Q: What does r2SCAN give for HfAl(010)-Hf (CrB prototype), flat clean surface (cut with its top layer 1.00 Å above the next (Al) layer, primitive surface cell) (remark: not checked against measurements)?
A: The share of reflected electrons that change band is 0.10.

Q: What does scalar-relativistic CCSD(T) give for an isolated neutral F–Ir atom pair (lowest electronic state found, relative to the separate atoms) (remark: not checked against measurements)?
A: The interaction potential at an internuclear distance of 0.6 Å is 549.3 eV and the interaction potential at an internuclear distance of 0.7 Å is 304.3 eV.

Q: What does rev-vdW-DF2 give for the band of the O-H stretch of hydrogen-bonded OH bonded to two Ga (the 3rd highest in wavenumber of 4 such; 2 modes per cell) on hydroxylated (010)-oriented β-Ga2O3 surface with 5.8 × 10¹⁴ terminal and 5.8 × 10¹⁴ bridging OH per cm² (1.4 nm² cell) (remark: not checked against measurements)?
A: The surface-normal component of the infrared intensity per cell is 120 km/mol.

Task: estimate the r2SCAN+rVV10 result for a 5-layer stack of MoS2 in AbA BcB CbC AcA CaC stacking (sites lettered from the bottom, anions in capitals) (remark: not checked against measurements).
Answer: mean on-site electrostatic potential of layer 5 with respect to that of layer 4 (layers labeled from the bottom) -7.7 mV and upward e⁻ transfer (layer 4 → layer 5) 0.10 ×10¹² cm⁻²

Task: estimate the one-shot HSE06 on r2SCAN+rVV10 orbitals and geometries result for a free-standing rock-salt (Fm-3m) MgO(210) slab with 5 cation layers (bare) (remark: not checked against measurements).
Answer: surface energy γ (mean of both faces) 1.85 J m-2 and energy relative to the bulk rock salt (Fm-3m) phase 903.9 meV per cation

Q: What does r2SCAN+rVV10 give for amorphous HfO2 with 6.7 F per nm², with adsorbed NH2 (coverage 0.84 per nm², intact) (remark: not checked against measurements; one small patch, and a learned potential made the glass; the surface is metastable, as it has a lower form; a bond of the surface opens)?
A: The adsorption energy (negative if bound) is -1.36 eV.

Q: What does r2SCAN give for an O atom (bonded to 2 In and 1 Zn; 3.50 Å from the defect) at interstitial H (charge +1; as a hydroxyl; nearest metals Ga at 2.3 Å, Zn at 2.6 Å, Zn at 2.8 Å, Ga at 3.3 Å and In at 3.5 Å) in amorphous InGaZnO4 with a low mass density of 5.24 g cm⁻³ (remark: such values missed their lab check; a learned potential made the glass)?
A: The C_Q (e²qQ/h) of ¹⁷O is 5.09 MHz and the quadrupolar asymmetry parameter η_Q is 0.28.

Q: What does HSE06 give for interstitial W in In4AsP3 (P-43m) (an ordered alloy) (remark: a lower state may be missing; a charge may not be stable; a further charge may be stable; this method missed its lab check)?
A: The maximum stable charge state is 4 e.

Task: estimate the scalar-relativistic CCSD(T) result for an isolated pair of neutral K and Zr atoms (lowest electronic state found, head-on collision, by centre-of-mass energy) (remark: not checked against measurements).
Answer: r_min(E = 1 eV) 2.346 Å, r_min(E = 3 eV) 2.039 Å, r_min(E = 10 eV) 1.708 Å, r_min(E = 30 eV) 1.404 Å, r_min(E = 100 eV) 1.077 Å and r_min(E = 300 eV) 0.815 Å

Task: estimate the r2SCAN+rVV10 result for anatase-phase TiO2 in which 2 Mg and 4 Ta replace Ti atoms in a cell of 12 formula units (lowest arrangement found, stress-free, space group P-1) (remark: not checked against measurements).
Answer: Ta-site ECoN 5.9, largest tantalum shift from the ideal position 0.06 Å, average distance from Mg to its bonded neighbors 2.043 Å, minimum bond length around Mg 2.004 Å, Mg-site ECoN 5.9 and largest magnesium shift from the ideal position 0.02 Å

Q: What does ωB97M-V//ωB97X-D3(BJ) give for gaseous Cu(acac)2⁺ (triplet, cation of: bis(acetylacetonato)copper) (remark: the singlet is spin-contaminated, so the true gap is probably about twice this; a ground state's spin is unsure)?
A: The singlet–triplet splitting ΔE_ST (singlet minus triplet, no ZPE) is 0.02 eV.

Q: What does r2SCAN give for Co migration by the vacancy mechanism in HfN (Fm-3m) (on Hf's site, paired with a vacancy of Hf) (remark: this method missed its lab check)?
A: The Q at fixed vacancy concentration is 3.34 eV.

Task: estimate the r2SCAN+rVV10 result for the removal of one surface atom as AlH3(g) on Al(110) + 4.4 H/nm² (adsorbed on the bare surface) (0.90 nm² cell) (remark: not checked against measurements; a rebuilt layer, which a real surface needn't reach; an upper bound).
Answer: E_removal (easiest site found, any ligands from the surface) 1.77 eV

Q: What does PBEsol + Boltzmann transport give for bcc Mo(110) after random deposition of 8.0 H atoms/nm² and subsequent annealing (mean of 2 samples, 112 Å² surface cell) (remark: the same calculation in r2SCAN missed its lab check)?
A: The 1 - p (0 for a specular surface) is 0.343, the Δρ·d per surface, thick-film limit, averaged over current directions is 3.51 μΩ cm nm, the one surface's contribution to (ρ − ρ_0)d in a thick film with current along [001] is 3.30 μΩ cm nm and the one surface's contribution to (ρ − ρ_0)d in a thick film with current along [1-10] is 3.74 μΩ cm nm.

Q: What does r2SCAN give for the N_{O}–O_{N} pair in sinoite (Si2N2O) (charge -2, C1 symmetry, atom: the defect's O, with 2 Si as neighbours) (remark: the structure may be metastable in r2SCAN)?
A: The ω_E (stiffest axis, all other atoms clamped) is 595 cm-1, the middle principal Einstein frequency of the atom with the rest of the lattice held fixed is 498 cm-1 and the Einstein-oscillator wavenumber ν̃_E for one atom vibrating along its axis of smallest force constant in an otherwise rigid lattice is 417 cm-1.

Task: estimate the transition-state theory on HSE06-D3(BJ)//r2SCAN+rVV10 result for the reaction O-H* + Ru(tmm)(CO)3 → O-Ru(CO)3(tmm·H)* (Ru(tmm)(CO)3 = tricarbonyl(trimethylenemethane)ruthenium) at a full inhibitor layer of acetic acid (bound by AcOH + OH* → C2H3O2* + H2O; 4.1 per nm²), less one molecule per cell, on amorphous TiO2 with 4.1 OH/nm² (1.46 nm² cell, gas at 10 Pa) (remark: not checked against measurements; one patch of a glass that a learned potential made; the product can fall back, so it assumes a further step that takes 1 s; with estimated vibrations).
Answer: base-10 logarithm of the per-site net rate in s⁻¹ at 150 °C, assuming no competing reactions -4.5, base-10 logarithm of the per-site net rate in s⁻¹ at 250 °C, assuming no competing reactions -4.8 and base-10 logarithm of the per-site net rate in s⁻¹ at 350 °C, assuming no competing reactions -6.2

Task: estimate the r2SCAN+rVV10//rev-vdW-DF2 result for the reaction Ti(N(CH3)2)2CpN* + H* → Ti(N(CH3)2)CpN* + HN(CH3)2* on N/Ti-terminated TiN(100) (remark: this method puts whole depositions too far uphill).
Answer: reaction energy at infinite separation of the adsorbed species -0.97 eV

Task: estimate the r2SCAN+SOC + Boltzmann transport with a constant mean free path result for SnHgCa (P63mc) (r2SCAN structure) (remark: the same calculation in r2SCAN missed its lab check; so anisotropic that a polycrystal's value can lie far from the mean).
Answer: apparent carrier density 1/(e·abs(⟨R_H⟩)) at 295 K 0.0761 ×10²² cm⁻³ and carrier Hall mobility normalised to a mean free path of 1 nm at 295 K 7.16 cm² V⁻¹ s⁻¹

Q: What does PBEsol ΔSCF on HSE06 geometries give for an N atom (bonded to 3 Si at 1.74 to 1.76 Å; 5.9 Å from the defect's centre; 0.8 Å into the amorphous Si3N4 from the interface) at a Si vacancy with added 2 H (charge 0; 4.3 Å into the Si from the interface) in a stack of Si3N4/Si(001) interface (remark: atoms' shifts narrowly missed their lab check; one small model of the interface)?
A: The defect-induced shift in the N 1s binding energy of the same atom is -0.02 eV, the initial-state part of the defect-induced N 1s BE shift (same atom, with vs. without the defect) is -0.01 eV and the N 1s chemical shift due to final-state effects, relative to the same atom in the defect-free system is -0.01 eV.

Q: What does LAK on r2SCAN geometries give for an O atom (of a hydroxyl; neighbours Zn at 1.91 Å (which has 5 O), Ga at 2.02 Å (5 O); H at 0.967 Å; 0.97 Å from the defect) at interstitial H (charge -1; as a hydroxyl; nearest metals Zn at 2.3 Å, Ga at 2.4 Å, Zn at 2.9 Å, In at 2.9 Å and Ga at 3.0 Å) in a-InGaZnO (In:Ga:Zn = 1:2:1) (remark: such values missed their lab check; a learned potential made the glass; metals trap two of the electrons, and in HSE06 such forms are almost never as stable as charge +1; includes a lasting rearrangement of the glass)?
A: The C_Q (e²qQ/h) of ¹⁷O is -7.56 MHz and the quadrupolar asymmetry parameter η_Q is 0.51.

Q: What does r2SCAN give for a vacancy of P in zinc-blende InP (F-43m) (in its lowest form at each charge)?
A: The triply degenerate eigenvalue of the elastic dipole tensor (q = +3, E_F = E_v, > 0 for dilatation of the crystal) is 12.2 eV.

Task: estimate the transition-state theory on r2SCAN+rVV10 result for the reaction [C2H3O2]* + WCl5 → Cl* + [C2H3O2]WCl4 at a full inhibitor layer of acetic acid (bound by AcOH + OH* → C2H3O2* + H2O; 3.4 per nm²) on amorphous SiO2 with 4.1 OH/nm² (1.45 nm² cell, gas at 10 Pa) (remark: not checked against measurements; an unconfirmed saddle; one patch of a glass that a learned potential made; the slab has a lower form; with estimated vibrations).
Answer: base-10 logarithm of the per-site net rate in s⁻¹ at 250 °C, assuming no competing reactions -5.6, base-10 logarithm of the per-site net rate in s⁻¹ at 400 °C, assuming no competing reactions -4.4 and base-10 logarithm of the per-site net rate in s⁻¹ at 550 °C, assuming no competing reactions -3.7

Task: estimate the r2SCAN ΔSCF on HSE06 geometries result for a Si atom (bonded to 4 O at 1.58 to 1.65 Å; 2.9 Å into the amorphous SiO2 from the SiO2/HfO2 interface nearest the channel's lower face) in a stack of HfO2 on (001) Si with a nitrided SiO2 IL (remark: atoms' shifts narrowly missed their lab check; one small model of the interface; the frozen core made Si's shifts 12% too large in test molecules; includes this model's interface dipole).
Answer: silicon 2p binding energy minus its average over the interior of the Si layer 4.27 eV

Task: estimate the r2SCAN+rVV10 with PBEsol's Born charges and ε∞ result for BiAlO3 perovskite (stress-free, space group R3c, pseudocubic axes a ≤ b ≤ c, single domain at 0 K and fixed strain) (remark: not checked against measurements; the cell is polar, so this may be a frozen ferroelectric's response).
Answer: ε_r along b between E = −1 and +1 MV/cm 54.7, induced polarization along b at 1 MV/cm (stiffer sense) 4.29 μC/cm², stored energy density U under an electric field of 1 MV/cm in the less polarizable sense along b 2.04 J/cm³, induced polarisation along the b axis at 1 MV/cm (softer polarity) 5.21 μC/cm² and b-axis energy storage density (ESD) at 1 MV/cm in the softer sense 2.75 J/cm³